Simulation summary

* ZrSe2 (P21/c): rVV10 volume 24.3 Å³ per atom